Simulation summary

Formula, Space group, System, Method, Remark, Work function [eV]
TiNbMnRu, P4mm, "(110) surface, 15.0 Å film", DFT-HSE06, -, 4.52
La3Y2, -, "thin film exposing the (10-11) face, about 9 Å thick ({733} on the underlying cubic axes)", HISS, -, 3.15
LaZrCu, Cmcm, "(001) surface, 7.4 Å film", BLYP, -, 2.40
YNbSi, P4/nmm, "(100)-oriented surface, 9.9 Å film", DFT (LDA), -, 3.27
Ba3Al2Ge4, C2/m, "(010) surface, 4.3 Å film", DFT-r2SCAN, doubtful, 2.62
Rh4CuAl5, P4/mmm, "(110)-oriented surface, 8.4 Å film", r²SCAN+SOC, -, 4.80
GaGe2Bi, I-42d, "(110)-oriented surface, 4.2 Å film", DFT-PBEsol, -, 4.31
Nb3Ru, Cmcm, "(110)-oriented surface, 10.4 Å film", DFT-r2SCAN, -, 3.61
TaSn2, P6_222, "(11-20)-oriented surface, 6.2 Å film", DFT-HSE06, -, 4.20
CoNiInSb, P2_1, "(100)-oriented surface, 9.7 Å film", DFT-HSE06, -, 4.46
YRh2PdGa4, R-3m, "(11-20)-oriented surface, 4.2 Å film", DFT-r2SCAN, -, 4.26
NiAs-type NbS, -, "(10-10)-oriented surface, 8.5 Å film", DFT-r2SCAN, -, 4.20
YZrN2, P4/mmm, "(110)-oriented surface, 7.0 Å film", DFT-PBEsol, -, 2.01
La6Al7, R-3m, "(10-11) surface, 5.0 Å film", r²SCAN+rVV10, -, 2.74
Nb4Mo3Cr, P4/mmm, "(110)-oriented surface, 9.0 Å film", HSE12, -, 4.51
U2Ni3Al, P63/mmc, "(10-10) surface, 4.5 Å film", DFT-r2SCAN, doubtful, 3.05
La3In2Ga, P-3m1, "(10-10)-oriented surface, 18.8 Å film", DFT (LDA), -, 3.27
Sc2Zr3Zn2, R3m, "(11-20)-oriented surface, 9.5 Å film", r²SCAN+SOC, -, 3.70
Zr3Au3Cu2, P-62m, "(10-10)-oriented surface, 5.9 Å film", DFT-r2SCAN, -, 3.88
ScNi8P2, C2/m, "(001)-oriented surface, 13.4 Å film", r²SCAN+rVV10, -, 4.69
Hf2VC3, I4/mmm, "(001)-oriented surface, 13.3 Å film", optB88-vdW, -, 3.61
NbRu2NiAl2, Amm2, "(010)-oriented surface, 4.2 Å film", r²SCAN+rVV10, -, 4.69
Ca4IrCu, C2/c, "(001)-oriented surface, 10.6 Å film", vdW-DF3-opt1, -, 2.87
Mg2Ir2Al, Immm, "(010) surface, 11.1 Å film", DFT-r2SCAN, -, 3.89